According to rev-vdW-DF2, a two-layer WSSe stack with atomic planes Se, W, S, S, W, Se from bottom to top, in the intermediate stacking halfway between AbA BcB and AbA CaC (vertical pressure Pz = 1 GPa, site labels in bottom-up order, uppercase anions) (remark: not checked against measurements; sensitive to the choice of valence shells) has a relative enthalpy ΔH with respect to AbA BcB stacking of 23.09 meV per unit cell and a perpendicular distance between facing atomic planes of neighbouring layers of 3.006 Å.